Relaxed structures from a DFT study of the reaction SiH3Cl* → SiH3* + Cl* on Si-terminated tetragonal WSi2(112) precovered with 6.4 Br per nm²

They can include metastable forms and reference structures, such as a clean host or a free molecule. Learned potentials proposed many of the starting structures, and made any amorphous part.

A slab (Br8Si60W24), relaxed in rev-vdW-DF2 with the first 48 atoms held:
92
Lattice="12.8777 0 0 -3.2607 9.6582 0 0 0 25" pbc="T T F"
Si 3.079 3.092 6
Si 9.518 3.092 6
Si -0.154 6.311 6
Si 6.285 6.311 6
Si 3.051 9.531 6
Si 9.49 9.531 6
Si 5.51 2.3 6.67
Si 11.949 2.3 6.67
Si 2.276 5.519 6.67
Si 8.715 5.519 6.67
Si -0.957 8.739 6.67
Si 5.482 8.739 6.67
W 1.479 1.485 7.322
W 7.918 1.485 7.322
W 4.685 4.705 7.322
W 11.124 4.705 7.322
W 1.451 7.924 7.322
W 7.89 7.924 7.322
Si 3.887 0.671 7.973
Si 10.326 0.671 7.973
Si 0.654 3.89 7.973
Si 7.093 3.89 7.973
Si 3.86 7.109 7.973
Si 10.299 7.109 7.973
Si 3.085 3.098 8.643
Si 9.524 3.098 8.643
Si -0.148 6.317 8.643
Si 6.29 6.317 8.643
Si 3.057 9.537 8.643
Si 9.496 9.537 8.643
W 5.493 2.283 9.294
W 11.932 2.283 9.294
W 2.26 5.503 9.294
W 8.699 5.503 9.294
W -0.973 8.722 9.294
W 5.465 8.722 9.294
Si 1.462 1.468 9.946
Si 7.901 1.468 9.946
Si 4.668 4.688 9.946
Si 11.107 4.688 9.946
Si 1.435 7.907 9.946
Si 7.874 7.907 9.946
Si 3.893 0.676 10.616
Si 10.332 0.676 10.616
Si 0.66 3.896 10.616
Si 7.099 3.896 10.616
Si 3.866 7.115 10.616
Si 10.304 7.115 10.616
W 3.093 3.084 11.322
W 9.514 3.087 11.284
W -0.136 6.309 11.287
W 6.284 6.295 11.301
W 3.034 9.546 11.256
W 9.491 9.531 11.273
Si 5.445 2.31 11.907
Si 11.964 2.291 11.861
Si 8.698 5.503 11.88
Si -0.95 8.734 11.877
Si 5.439 8.759 11.885
Si 2.259 5.513 12
Si 8.04 1.434 12.605
Si 4.757 4.678 12.623
Si 1.463 1.452 12.723
Si 1.483 7.948 12.671
Si 7.883 7.897 12.713
Si 11.086 4.671 12.783
W 10.277 7.115 13.112
W 10.386 0.697 13.185
W 0.614 3.844 13.162
W 7.156 3.94 13.237
W 3.916 7.168 13.159
W 3.893 0.621 13.278
Si -0.29 6.487 13.8
Si 9.566 3.048 13.884
Si 2.914 3.314 13.914
Si 6.315 6.269 13.904
Si 9.481 9.451 13.863
Si 6.217 1.537 14.034
Si 5.806 8.604 14.344
Si 12.098 2.18 14.492
Si 9.021 5.428 14.495
Si -1.092 8.766 14.518
Si 2.73 8.922 14.562
Si 3.581 5.437 14.797
Br 0.527 5.216 15.581
Br 3.38 1.824 15.698
Br 6.704 3.041 15.811
Br 12.029 2.084 16.759
Br 9.013 5.489 16.76
Br -1.258 8.508 16.77
Br 2.544 8.816 16.826
Br 4.11 5.279 16.982
